HSE06+D3(BJ) predicts that ordered ScOI0.75Br0.25 (Cm, No. 8) (remark: doubtful: the cell and its end members may not have kept one structure) has an energy of mixing from ScOI and ScOBr in the C2/m structure of -6.367 meV/atom.
HSE06+D3(BJ) gives ordered ScOI0.5Br0.5 (C2/m, No. 12) (remark: doubtful: the cell and its end members may not have kept one structure) an energy of mixing from ScOI and ScOBr in the C2/m structure of 16.01 meV/atom.